First-principles data

At the optB88-vdW//rev-vdW-DF2 level, breakdown of W(CH₃)₂(CH) already adsorbed on tungsten (110) into W(CH₃)₂* and CH* (remark: this method puts whole depositions too far uphill) shows a surface reaction energy ΔE, each adsorbate in its own cell of -0.44 eV.
According to RPBE//rev-vdW-DF2, the reaction AlH(Me-amd)* → Al(Me-amd)* + H* on Ir(111) (Me-amd: N,N'-dimethylacetamidinate) (remark: this method puts whole depositions too far uphill; a bond is so stretched that an adsorbate may be little more than its pieces) has a surface reaction energy ΔE, each adsorbate in its own cell of 0.11 eV.